When tetragonal CeY2In3 (P4/mmm) is calculated with PET-OMat-S (machine-learned potential), the bulk modulus is 51 GPa.
When rhombohedral Y2ScTiO6 (R-3) is calculated with SevenNet-l3i5+D3(BJ) (machine-learned potential), the bulk modulus is 123 GPa.
When tetragonal MgAg2Sn (P4/mmm) is calculated with PET-OMAD-S (machine-learned potential), the bulk modulus is 71 GPa.
We ran DFT (r2SCAN) on trigonal Ti2WMoCo8 (P3m1) (remark: doubtful) and found that its bulk modulus is 208 GPa.
When trigonal NiPt4Ag3 (P3m1) is calculated with MACE-MPA-0 (machine-learned potential), the bulk modulus is 152 GPa.
We ran EAM (force field) on trigonal Fe3Co4Pd3 (P3m1) and found that its bulk modulus is 153 GPa.
When hexagonal LaCuO2 (P63/mmc) is calculated with DFT (PBEsol), the bulk modulus is 111 GPa. Measurements on LaCuO2 (delafossite, R-3m) find a bulk modulus of 154 GPa (powder, 298 K, 3rd-order Birch-Murnaghan fit, high-pressure XRD).
When tetragonal BaZrSe3 (barium zirconium selenide) (I4/mcm) is calculated with DFT (r2SCAN), the bulk modulus is 63 GPa.
When GaAl2B2As5 (R3m) is calculated with PET-OMat-S (machine-learned potential), the bulk modulus is 79 GPa.
When Ti6CoPd (I4/mmm) is calculated with SevenNet-l3i5 (machine-learned potential) (remark: doubtful: it relaxed to a cell whose proportions differ from the given one's by over 8%), the bulk modulus is 133 GPa.
When tetragonal V3Co2Pt (P4/mmm) (at the lattice parameters of V3Rh2Pt) is calculated with DFT (r2SCAN), the bulk modulus is 157 GPa.
When tetragonal K2CuAuC4 (P4/mmm) is calculated with DFT (r2SCAN), the bulk modulus is 38 GPa.
We ran DFT (r2SCAN) on orthorhombic Sc5SeS4 (Immm) and found that its bulk modulus is 102 GPa.
When tetragonal LaPtAuGa2 (P4/nmm) is calculated with PET-MAD-S 1.6 (machine-learned potential), the bulk modulus is 99 GPa.
We ran PET-OMAD-S (machine-learned potential) on cubic Li2MoS4 (Fd-3m) and found that its bulk modulus is 41 GPa.
When orthorhombic Ti3Pd4Si4 (Immm) is calculated with DFT (PBEsol), the bulk modulus is 179 GPa.